Calculated properties

Compound  Symmetry  System  Theory  Remark  Atomic volume [Å3/atom]
C2H6Zn  #14  P = 1 GPa  PBEsol+D3(BJ)  -  8
La2BiTe  #70  -  r²SCAN+SOC  -  36
Ca3Ir2O6  R-3c  -  DFT-PBEsol  -  12
Hf3Fe  #223  -  DFT-PBEsol  not the ground state  18